| compound | case | functional | remark | result |
|---|---|---|---|---|
| amorphous SiO₂ surface bearing 4.1 OH groups per nm² | reaction O-H* + Ru(tmm)(CO)3 → O-Ru(CO)3(tmm·H)* (Ru(tmm)(CO)3 = tricarbonyl(trimethylenemethane)ruthenium) at a full inhibitor layer of butyl(dimethylamino)dimethylsilane (bound by SiMe2(nBu)(NMe2) + H* → SiC6H15* + C2H7N; 2.1 per nm²), less one molecule per cell,, 1.45 nm² supercell, gas pressure 10 Pa | transition-state theory on r2SCAN+rVV10 | not checked against measurements; from a constrained structure, not a true saddle; one patch of a glass that a learned potential made; the product can fall back, so it assumes a further step that takes 1 s; the slab has a lower form; with estimated vibrations | log10 of the net rate per site in s⁻¹ at 150 °C, for this reaction in the absence of competing ones -9.2; log10 of the net rate per site in s⁻¹ at 250 °C, for this reaction in the absence of competing ones -9.2; log10 of the net rate per site in s⁻¹ at 350 °C, for this reaction in the absence of competing ones -10.0 |
| amorphous Al2O3 with 7.2 OH per nm² | reaction MoCl5 → MoCl4* + Cl* at a full inhibitor layer of ethanethiol (bound by EtSH + OH* → C2H5S* + H2O; 4.5 per nm²), 1.11 nm² cell, gas at 10 Pa | transition-state theory on optB88-vdW//r2SCAN+rVV10 | not checked against measurements; a surface atom is drawn up, over an unknown barrier; from a constrained structure, not a true saddle; one patch of a glass that a learned potential made; the product can fall back, so it assumes a further step that takes 1 s; the slab has a lower form; with estimated vibrations | log10 of the net rate per site in s⁻¹ at 250 °C, for this reaction in the absence of competing ones -12.6; log10 of the net rate per site in s⁻¹ at 400 °C, for this reaction in the absence of competing ones -11.6; log10 of the net rate per site in s⁻¹ at 550 °C, for this reaction in the absence of competing ones -12.0 |
| Cu(111) (clean surface) | reaction Hf(OtBu)4 → Hf(OtBu)3* + OtBu* (Hf(OtBu)4 = tetrakis(tert-butoxo)hafnium) at a full inhibitor layer of butanethiol (bound by BuSH → C4H9S* + ½ H2; 6.1 per nm²), 1.48 nm² supercell, gas pressure 10 Pa | transition-state theory on optB88-vdW//r2SCAN+rVV10 | not checked against measurements; a higher saddle may lie on the way; a product has no bond to the surface, and might desorb; a surface atom is drawn up, over an unknown barrier; an inhibitor lifts off the surface, over an unknown barrier; an unconfirmed saddle; includes a rearrangement of the surface; the inhibitors move aside, over an unknown barrier; the product can fall back, so it assumes a further step that takes 1 s; with estimated vibrations | log10 of the net rate per site in s⁻¹ at 150 °C, for this reaction in the absence of competing ones -29.3; log10 of the net rate per site in s⁻¹ at 250 °C, for this reaction in the absence of competing ones -26.7; log10 of the net rate per site in s⁻¹ at 350 °C, for this reaction in the absence of competing ones -24.9 |
| clean (100)-oriented TiN surface | reaction MoO2Cl2 → MoO2Cl* + Cl* at a full inhibitor layer of CF3COOH (bound by CF3COOH → C2O2F3* + ½ H2; 5.6 per nm²), 1.78 nm² supercell, gas pressure 10 Pa | transition-state theory on optB88-vdW//r2SCAN+rVV10 | not checked against measurements; a higher saddle may lie on the way; its electronic state is in doubt; the product can fall back, so it assumes a further step that takes 1 s; with estimated vibrations | log10 of the net rate per site in s⁻¹ at 250 °C, for this reaction in the absence of competing ones -39.5; log10 of the net rate per site in s⁻¹ at 400 °C, for this reaction in the absence of competing ones -33.9; log10 of the net rate per site in s⁻¹ at 550 °C, for this reaction in the absence of competing ones -30.3 |
| amorphous Ta₂O₅ surface bearing 4.7 OH groups per nm² | reaction O-[C5H13O2Si]* + Hf(NMe2)4 → O-Hf(NMe2)3* + [C5H13O2Si]NMe2 (Hf(NMe2)4 = tetrakis(dimethylamido)hafnium) at a full inhibitor layer of trimethoxy(propyl)silane (bound by Si(nPr)(OMe)3 + H* → SiC5H13O2* + CH4O; 1.6 per nm²), 1.27 nm² supercell, gas pressure 10 Pa | transition-state theory on r2SCAN+rVV10 | not checked against measurements; an unconfirmed saddle; one patch of a glass that a learned potential made; other bonds change too; the separated products may be too high; the slab has a lower form; with estimated vibrations | log10 of the net rate per site in s⁻¹ at 150 °C, for this reaction in the absence of competing ones -19.5; log10 of the net rate per site in s⁻¹ at 250 °C, for this reaction in the absence of competing ones -17.1; log10 of the net rate per site in s⁻¹ at 350 °C, for this reaction in the absence of competing ones -15.4 |
| amorphous Si₃N₄ film surface with NH₂ and NH site densities of 4.3 and 4.3 nm⁻², respectively | reaction N-H* + MoO2Cl2 → N-MoO2Cl* + HCl at a full inhibitor layer of hexafluoroacetylacetone (enol) (bound by Hhfac + NH2* → C5HO2F6* + NH3; 1.7 per nm²), 1.16 nm² supercell, gas pressure 10 Pa | transition-state theory on optB88-vdW//r2SCAN+rVV10 | not checked against measurements; its edge-sharing tetrahedra may be unusually reactive; one patch of a glass that a learned potential made; the slab has a lower form; with estimated vibrations | log10 of the net rate per site in s⁻¹ at 250 °C, for this reaction in the absence of competing ones -6.0; log10 of the net rate per site in s⁻¹ at 400 °C, for this reaction in the absence of competing ones -4.9; log10 of the net rate per site in s⁻¹ at 550 °C, for this reaction in the absence of competing ones -4.2 |
| amorphous TiO₂ surface bearing 4.1 OH groups per nm² | reaction [C2H3O2]* + HfCl4 → Cl* + [C2H3O2]HfCl3* at a full inhibitor layer of acetic acid (bound by AcOH + OH* → C2H3O2* + H2O; 4.1 per nm²), 1.46 nm² supercell, gas pressure 10 Pa | transition-state theory on optB88-vdW//r2SCAN+rVV10 | not checked against measurements; from a constrained structure, not a true saddle; in the adsorbed product the ligand only bridges to the surface; one patch of a glass that a learned potential made; other bonds change too; the constraint may raise the top; the product can fall back, so it assumes a further step that takes 1 s; the top lies beyond the product, and no barrier on the way was located; with estimated vibrations | log10 of the net rate per site in s⁻¹ at 150 °C, for this reaction in the absence of competing ones 2.6 |
| bare Ru(0001) | reaction MoO2Cl2 → MoO2Cl* + Cl* at a full inhibitor layer of pyridine (bound by pyridine → pyridine*; 2.5 per nm²), less one molecule per cell,, 1.57 nm² cell, gas at 10 Pa | transition-state theory on optB88-vdW//r2SCAN+rVV10 | not checked against measurements; an upper limit; with estimated vibrations | log10 of the net rate per site in s⁻¹ at 250 °C, for this reaction in the absence of competing ones 4.2; log10 of the net rate per site in s⁻¹ at 400 °C, for this reaction in the absence of competing ones 4.2; log10 of the net rate per site in s⁻¹ at 550 °C, for this reaction in the absence of competing ones 4.1 |
| Mo(110) (clean surface) | reaction MoO2Cl2 → MoO2Cl2* (between the inhibitors) at a full inhibitor layer of 1-hexyne (bound by BuCCH → C6H9* + ½ H2; 5.9 per nm²), less one molecule per cell,, 1.54 nm² supercell, gas pressure 10 Pa | transition-state theory on optB88-vdW//r2SCAN+rVV10 | not checked against measurements; from a constrained structure, not a true saddle; the top may be a constrained point on the way into the layer; with estimated vibrations | log10 of the net rate per site in s⁻¹ at 250 °C, for this reaction in the absence of competing ones 0.3; log10 of the net rate per site in s⁻¹ at 400 °C, for this reaction in the absence of competing ones 0.1; log10 of the net rate per site in s⁻¹ at 550 °C, for this reaction in the absence of competing ones -0.1 |
| amorphous HfO₂ surface bearing 6.7 OH groups per nm² | reaction O-H* + HfCp(NMe2)3 → O-Hf(C5H5)(NMe2)2* + HNMe2 (HfCp(NMe2)3 = (cyclopentadienyl)tris(dimethylamido)hafnium), 1.19 nm² supercell, gas pressure 10 Pa | transition-state theory on rev-vdW-DF2//r2SCAN+rVV10 | this method missed its lab check on sticking probabilities; a lower path may exist; includes a rearrangement of the surface; one patch of a glass that a learned potential made | log10 of the net rate per site in s⁻¹ at 150 °C, for this reaction in the absence of competing ones 4.1; log10 of the net rate per site in s⁻¹ at 250 °C, for this reaction in the absence of competing ones 4.1; log10 of the net rate per site in s⁻¹ at 350 °C, for this reaction in the absence of competing ones 3.7; log10 of the net rate per site in s⁻¹ at 450 °C, for this reaction in the absence of competing ones 2.5 |
| W(110) (clean surface) | reaction Mo(NtBu)2(NMe2)2 → Mo(NtBu)2(NMe2)* + NMe2* (Mo(NtBu)2(NMe2)2 = bis(tert-butylimido)bis(dimethylamido)molybdenum) at a full inhibitor layer of trimethoxy(propyl)silane (bound by Si(nPr)(OMe)3 → SiC5H13O2* + CH2O* + ½ H2; 2.0 per nm²), less one molecule per cell,, 1.48 nm² supercell, gas pressure 10 Pa | transition-state theory on r2SCAN+rVV10 | not checked against measurements; a higher saddle may lie on the way; an unconfirmed saddle; the product can fall back, so it assumes a further step that takes 1 s; the reference layer relaxed to a lower form; with estimated vibrations | log10 of the net rate per site in s⁻¹ at 150 °C, for this reaction in the absence of competing ones 0.0; log10 of the net rate per site in s⁻¹ at 250 °C, for this reaction in the absence of competing ones -0.2; log10 of the net rate per site in s⁻¹ at 350 °C, for this reaction in the absence of competing ones -3.0 |
| bare Co(0001) | reaction hexyne → C6H9* + H* (by C-H scission; hexyne = 3-hexyne), 0.84 nm² cell, gas at 10 Pa | transition-state theory on r2SCAN+rVV10 | this method missed its lab check on sticking probabilities; assumes that the H is carried off | log10 of the net rate per site in s⁻¹ at 150 °C, for this reaction in the absence of competing ones 4.5; log10 of the net rate per site in s⁻¹ at 250 °C, for this reaction in the absence of competing ones 4.4; log10 of the net rate per site in s⁻¹ at 350 °C, for this reaction in the absence of competing ones 4.4; log10 of the net rate per site in s⁻¹ at 450 °C, for this reaction in the absence of competing ones 4.3 |
| Cu2O(100) with 5.6 bridging OH per nm² (a model of copper's native oxide) | reaction RuCp2 → C10H9Ru* + H* (by C-H scission, and then H2O leaves to the gas, taking the surface's OH with it; RuCp2 = bis(cyclopentadienyl)ruthenium), 1.43 nm² cell, gas at 10 Pa | transition-state theory on HSE06-D3(BJ)//r2SCAN+rVV10 | r2SCAN+rVV10 missed its lab check on sticking probabilities; a lower path may exist; an upper limit | log10 of the net rate per site in s⁻¹ at 150 °C, for this reaction in the absence of competing ones -7.4; log10 of the net rate per site in s⁻¹ at 250 °C, for this reaction in the absence of competing ones -6.0; log10 of the net rate per site in s⁻¹ at 350 °C, for this reaction in the absence of competing ones -4.9; log10 of the net rate per site in s⁻¹ at 450 °C, for this reaction in the absence of competing ones -4.1 |